First-principles data

Compound  Symmetry  Case  Method  Remark  Result
SrMg2O3(0 1 0) surface  Immm, orthorhombic  film thickness 6.2 Å  HISS+SOC  doubtful: it includes the strain energy of another functional's geometry  surface energy 1.09 J/m2
Y4Ru3Ni  I4/mmm, tetragonal  -  DFT (PBEsol)  without LO-TO splitting  highest zone-center phonon frequency 226 cm-1